Calculated properties

hydroxylated m-HfO2(-111) with terminal and bridging OH coverages of 2.3 and 2.3 nm⁻², surface Hf atom (bonded to 6 O, and to N of the adsorbate; 1.5 Å below the adsorbate-free surface's top heavy atom; one of 2 alike) beside intact adsorbed SiH2(NHtBu)2, coverage 0.76 per nm² by r2SCAN on r2SCAN+rVV10 geometries → Bader charge of Hf (ground state) 2.64 e, Bader charge of Hf (with the core hole, counting its charge) 2.76 e, range of the initial-state Hf 4f7/2 shifts over the like atoms (highest less lowest) 0.28 eV